DFT results

According to r2SCAN+rVV10, one Ne atom in porous organosilicate glass (SiCOH) with a CH3:Si ratio of 2:3 (Si27C18O45H54 model) (at one cell's bottleneck, centred 2.72 Å from the nearest atom of the undisturbed glass, closest contact Ne to H 2.74 Å) (remark: not checked against measurements; the glass is a bond-switching model; the top is approximate, as no saddle converged) has a percolation barrier for permeation through the glass, measured from the free gas of -0.04 eV, an ETS − E_min for diffusion (TS: highest point of the easiest path through the glass, min: lowest-energy site) of 0.07 eV and a ΔE_ZPE for the barrier to permeation of 0.00 eV.

At the r2SCAN with semicore states level, an In atom (bonded to 6 O at 2.11 to 2.30 Å) in amorphous oxide of In and Zn in the atomic ratio 1:1 (defect-free, quenched sample 2) (remark: such values missed their lab check, which had only other elements; a learned potential made the glass) shows a ¹¹⁵In NMR quadrupolar coupling parameter C_Q of 183 MHz.

At the ωB97M-V//r2SCAN+rVV10 with a CCSD(T) cluster correction level, the reaction N-H* + AlCl3 → N-AlCl2* + HCl (first ligand exchange) on (0001) surface of β-Si3N4 covered by 6.0 NH2 and 6.0 NH per nm² (1.50 nm² cell) (remark: not checked against measurements) shows a pre-reaction adsorption energy, negative when bound of -2.36 eV, an E(separated products) − E(separated reactants) of -0.62 eV, a reaction energy ΔE, separated reactants → adsorbed products (before desorption) of -1.00 eV and an E_des of the gaseous product of 0.38 eV.

According to scalar-relativistic r2SCAN, an isolated pair of neutral Ne and Te atoms (lowest electronic state found) has an energy spacing of the two most stable electronic configurations identified at an interatomic distance of 0.2 Å of 0.46 eV, an energy spacing of the two most stable electronic configurations identified at an interatomic distance of 0.25 Å of 0.24 eV, an energy spacing of the two most stable electronic configurations identified at an interatomic distance of 0.3 Å of 0.16 eV, an energy spacing of the two most stable electronic configurations identified at an interatomic distance of 1.8 Å of 0.79 eV, an energy spacing of the two most stable electronic configurations identified at an interatomic distance of 2 Å of 0.05 eV and an energy spacing of the two most stable electronic configurations identified at an interatomic distance of 2.2 Å of 0.54 eV.

At the PBEsol ΔSCF on r2SCAN+rVV10 geometries level, an N atom (bonded to 2 C, and to Ir of the surface) of intact adsorbed pyridine on bare (111)-oriented iridium surface (coverage 0.98 per nm²) (remark: its lab check passed, but had no case like this) shows an EB(N 1s) (EF = 0, calibrated to one experimental line) of 397.91 eV.

According to r2SCAN, F on O's site next to interstitial H in HfZrO4 (Pc) (polar orthorhombic phase, Hf and Zr in alternate (001) planes, charge -2, on the O site with 2 Zr at 2.04 to 2.16 Å and 1 Hf at 2.13 Å) has a Bader partial charge q on one oxygen atom lying 2.8 Å from the defect center of -1.34 e, a Bader partial charge q on one hafnium atom lying 2.8 Å from the defect center of 2.60 e, a Bader partial charge q on one zirconium atom lying 2.9 Å from the defect center of 2.38 e, a Bader partial charge q on one oxygen atom lying 2.9 Å from the defect center of -1.31 e, a Bader partial charge q on one oxygen atom lying 3.0 Å from the defect center of -1.33 e and a Bader partial charge q on one oxygen atom lying 3.2 Å from the defect center of -1.34 e.

According to r2SCAN, Cl on O's site in amorphous InGaZnO4 (cooled at 270 K/ps) (at an O site originally bonded to Ga at 1.83 Å, Zn at 2.02 Å, In at 2.14 Å, In at 2.21 Å, Fermi level at the conduction band minimum, against ½Cl2 and ½O2) (remark: a learned potential made the glass; not checked against measurements; one site in one model) has a ΔEf (charge +1) of 2.58 eV.

According to B3LYP-D4/C-PCM, Si-Ge bond breaking by HF2⁻(aq) in SiGe modeled as a SiHF2-GeH3 cluster (3 further explicit waters, etchant at 1 mol/L, associative path) (remark: this method missed its lab check; ωB97M-V's barriers for Ge and SiGe are far above those from measured etch rates) has a Gibbs free energy increase at 25 °C between the two points that define the ωB97M-V barrier of 50.7 kJ/mol.

According to rev-vdW-DF2//r2SCAN+rVV10, the reaction Mo(CO)6 → Mo(CO)5* + CO at a full inhibitor layer of HCOOH (bound by HCOOH + OH* → CHO2* + H2O; 4.5 per nm²) on amorphous Al2O3 surface bearing 7.2 OH groups per nm² (1.11 nm² cell) (remark: not checked against measurements; from a constrained structure, not a true saddle; one patch of a glass that a learned potential made; the slab has a lower form) has a transition-state level, with the zero of energy at the separated reactants of 2.12 eV and an energy barrier with respect to the adsorbed state of 2.54 eV.

At the PBEsol on rescaled r2SCAN geometries level, a freestanding (100) thin film (t = 0.64 nm) of TiN (titanium(III) nitride) (No. 225) (3 atomic layers, with 5.6 N atoms/nm² adsorbed in an ordered layer on the top face, 300 K, current along [011]) (remark: not checked against measurements) shows a conductance per unit width in the ballistic limit (Fermi energy shifted by -0.2 eV) of 5.81 G₀/nm, a conductance per unit width in the ballistic limit (Fermi energy shifted by -0.1 eV) of 7.09 G₀/nm, a conductance per unit width in the ballistic limit (Fermi energy shifted by +0.1 eV) of 7.53 G₀/nm and a conductance per unit width in the ballistic limit (Fermi energy shifted by +0.2 eV) of 8.47 G₀/nm.

At the LDA level, rock salt ZnO with uncompensated vacancies on 6.25% of the O sites (stress-free, Zn48O45 cell) (remark: the same calculation in HSE06 missed its lab check; an electronic state is unsure) shows a calculated Eg (counting any defect levels) of 0.30 eV.

According to transition-state theory on rev-vdW-DF2//r2SCAN+rVV10, the etch step (*Si)3SiCl + HF(g) → (*Si)2SiClF + *SiH (HF breaking the Si-Si back bond) on mono-Cl-terminated Si(111), one Cl per top-layer Si (1.15 nm² cell) (remark: r2SCAN+rVV10 missed its lab check on barriers; a higher saddle may lie on the way; other bonds change too) has a log10(rate/s⁻¹) per free site, from the gas at 1 Torr and 25 °C of -30.6, a log10(rate/s⁻¹) per free site, from the gas at 1 Torr and 250 °C of -16.3, a log10(rate/s⁻¹) per free site, from the gas at 1 Torr and 600 °C of -8.6 and a log10 of the rate constant (s⁻¹) from the adsorbed state at 25 °C of -24.1.

At the r2SCAN+rVV10//rev-vdW-DF2 level, CH3C(N)NC(CH)O* → CH3C(N)N* + CHCO* on Cu(111) (remark: the same calculation in rev-vdW-DF2 missed its lab check) shows a transition-state energy relative to the adsorbed reactant of 1.00 eV.

According to r2SCAN, an extra Zn atom in porous organosilicate glass (SiCOH) with two methyl groups to three Si (mean over cells' lowest sites) (remark: not checked against measurements; the glass is a bond-switching model) has an ε(+2/+1) − Ev of 1.95 eV and an ε(+1/0) − Ev of 2.04 eV.

According to r2SCAN, chlorine incorporated in place of oxygen in an amorphous In-Zn-O network (In-to-Zn ratio of 1 to 3) (at an O site originally bonded to In at 2.08 Å, In at 2.11 Å, Zn at 2.15 Å, In at 2.35 Å) (remark: a learned potential made the glass; not checked against measurements; one site in one model) has an O-vacancy filling reaction energy vs. ½Cl2 (q_empty = 0, q_filled = +1, EF at CBM, favorable below zero) of -1.60 eV and an O-vacancy filling reaction energy vs. ½Cl2 (q_empty = +2, q_filled = +1, EF at CBM, favorable below zero) of -0.64 eV.

According to ωB97X-D3(BJ), the gas-phase silylation Ru(C2H5)Cp(CO)2 + SiHCl3 → Ru(SiCl3)Cp(CO)2 + C2H6 has a r(Ru–Si) for the bond formed in the first product of 2.30 Å, a Mayer bond order between the newly bonded Ru and Si atoms in the first product of 0.94, a Hirshfeld atomic charge of ruthenium in product 1 of 0.25 e, a d(H–C) of the new bond in the second product of 1.10 Å and a second-product Mayer bond order for the newly created H–C bond of 0.98.